Computed values

Crystal	Symmetry	System	Theory	Remark	Result
Au5In8Sb2	Cm	-	GGA-PBEsol	-	density of states N(E) averaged over approximately EF ± 0.4 eV 0.342 states/eV per atom
Nb2WGe2	P4/mbm	-	HSE	-	density of states N(E) averaged over approximately EF ± 0.4 eV 0.468 states/eV per atom
Y8IrZn2	P-1	neutral V(Zn) center, 33-atom simulation cell	BEEF-vdW	-	density of states N(E) averaged over approximately EF ± 0.4 eV 0.983 states/eV per atom
HfMn3Pt12	P4/mmm	-	r²SCAN	-	density of states N(E) averaged over approximately EF ± 0.4 eV 0.639 states/eV per atom; spin polarization near EF 17.10 %; maximum local spin moment 4.183 μB
Cr3C2	Cmcm	Cr-site vanadium (site 1 of 2), 1-in-18 replacement	HSE	-	density of states N(E) averaged over approximately EF ± 0.4 eV 0.479 states/eV per atom
ordered Sr2InAu3Sn0.5Ge3.5	I-42m	-	r²SCAN	-	density of states N(E) averaged over approximately EF ± 0.4 eV 0.274 states/eV per atom; energy relative to the composition-weighted average of Sr2InAu3Sn4 and Sr2InAu3Ge4 in their P-4m2 forms 0.706 meV per atom
Pt5Ag3	C2/m	-	TASK	-	density of states N(E) averaged over approximately EF ± 0.4 eV 0.807 states/eV per atom
TaNb3V2C3	P3m1	neutral Ta vacancy, 36-atom cell	r²SCAN	-	density of states N(E) averaged over approximately EF ± 0.4 eV 0.536 states/eV per atom
Zr2Pd9Ge	P4/mmm	-	r2SCAN+rVV10+SOC	-	density of states N(E) averaged over approximately EF ± 0.4 eV 0.206 states/eV per atom
Ir2O2F3	C2/c	-	r2SCAN+D3(BJ)	-	density of states N(E) averaged over approximately EF ± 0.4 eV 0.409 states/eV per atom
Ir5In2Sn5	I4mm	neutral V(Sn) center (site 1 of 2), 36-atom simulation cell	GGA-PBEsol	doubtful: the average over energy may be far from the value at the Fermi level itself, and can even change the other way	density of states N(E) averaged over approximately EF ± 0.4 eV 0.412 states/eV per atom
ordered PtSe1.8Te0.2	Cm	-	HSE06+D3(BJ)	-	density of states N(E) averaged over approximately EF ± 0.4 eV 0.180 states/eV per atom
LiIr2AgO6	R3	-	r2SCAN-L	-	density of states N(E) averaged over approximately EF ± 0.4 eV 0.674 states/eV per atom
Ti2In5	P4/mbm	Mg(In) center (site 2 of 2), 1-in-20 replacement	optPBE-vdW	-	density of states N(E) averaged over approximately EF ± 0.4 eV 0.748 states/eV per atom
Cu3GeTe4	I-42m	neutral He(i) center, 32-atom simulation cell	r²SCAN	-	density of states N(E) averaged over approximately EF ± 0.4 eV 0.414 states/eV per atom
Ag5Cu2	C2/m	-	r²SCAN	-	density of states N(E) averaged over approximately EF ± 0.4 eV 0.279 states/eV per atom
NiSn2	Fm-3m	-	HSE	-	density of states N(E) averaged over approximately EF ± 0.4 eV 0.377 states/eV per atom
Ti4InSiC2	P-6m2	-	SCAN+rVV10	-	density of states N(E) averaged over approximately EF ± 0.4 eV 0.369 states/eV per atom
Hf5Te4	I4/m	La(Hf) center (13-fold site), 10% La substitution	AM05	-	density of states N(E) averaged over approximately EF ± 0.4 eV 0.686 states/eV per atom
TaSi2	P3112	Pd(Ta) center, 1-in-9 replacement	HSE	-	density of states N(E) averaged over approximately EF ± 0.4 eV 0.239 states/eV per atom
MoSi2-type Ti2Pd	-	Ru(Ti) center, 1-in-18 replacement	DFT-LDA	-	density of states N(E) averaged over approximately EF ± 0.4 eV 0.897 states/eV per atom
V4SbSe8	I-4m2	-	GGA-PBEsol	-	density of states N(E) averaged over approximately EF ± 0.4 eV 0.619 states/eV per atom; spin polarization near EF -9.92 %; maximum local spin moment 0.855 μB
Sn2In3AuS8	R3m	neutral Sn vacancy (4-fold site), 28-atom cell	r²SCAN	-	density of states N(E) averaged over approximately EF ± 0.4 eV 0.231 states/eV per atom
IrRhZnAl	F-43m	Ag substituting for Rh, 1 in 8	DFT-LDA	-	density of states N(E) averaged over approximately EF ± 0.4 eV 0.270 states/eV per atom
B2 RhIn	-	Si(In) center, 3.7% Si substitution	GGA-PBEsol	-	density of states N(E) averaged over approximately EF ± 0.4 eV 0.522 states/eV per atom
InAuNiSn	P3m1	neutral Sn(i) center, 36-atom simulation cell	r²SCAN	-	density of states N(E) averaged over approximately EF ± 0.4 eV 0.419 states/eV per atom
Sr3PdSn3Bi2	P31m	neutral V(Sn) center, 27-atom simulation cell	r²SCAN	-	density of states N(E) averaged over approximately EF ± 0.4 eV 0.410 states/eV per atom
SmCsSe2	R-3m	-	r²SCAN	-	density of states N(E) averaged over approximately EF ± 0.4 eV 1.025 states/eV per atom; spin polarization near EF 96.49 %; maximum local spin moment 5.282 μB
TiCuAl	Amm2	neutral Cu(Ti) center (next to 5 Al, 7 Cu and 4 Ti), 36-atom simulation cell	HSE	-	density of states N(E) averaged over approximately EF ± 0.4 eV 0.372 states/eV per atom; spin polarization near EF -0.22 %; net magnetic moment of the simulation cell (spin only) 14.71 μB; maximum local spin moment 1.268 μB
ZrIr2In	P4/mmm	-	rev-vdW-DF2	-	density of states N(E) averaged over approximately EF ± 0.4 eV 0.398 states/eV per atom
La2ZnGa2	C2/m	neutral H(i) center, 30-atom simulation cell	r2SCAN+SOC	-	density of states N(E) averaged over approximately EF ± 0.4 eV 0.538 states/eV per atom
Sc2BiS	R-3m	-	DFT-LDA	-	density of states N(E) averaged over approximately EF ± 0.4 eV 0.538 states/eV per atom